Task: estimate the HSE06 result for an O vacancy with added H near the interface of amorphous La2O3 on amorphous SiO2 (6.0 Å into the amorphous SiO2 from interface 1) (remark: one site in one model; includes a wider rearrangement of the stack; not checked against measurements).
Answer: E_bind (> 0 if bound) relative to interstitial H 3.5 Å into amorphous SiO2, E_F at mid-gap (a-La2O3) -0.86 eV and E_b (positive if bound) vs. interstitial H 3.5 Å into amorphous SiO2, E_F at the conduction band minimum of amorphous La2O3 0.05 eV